Calculated properties

Compound, Space group, System, Theory, Result, measured
cotunnite-type CaF2, -, -, GW (G₀W₀@PBE), calculated VBM–CBM gap 11.09 eV, CaF2 (Fm-3m): band gap 12.1 eV
WTiS3Se, #156, at 3 GPa, DFT (PBEsol), DOS within ~0.2 eV of EF 0.279 states/eV per atom, -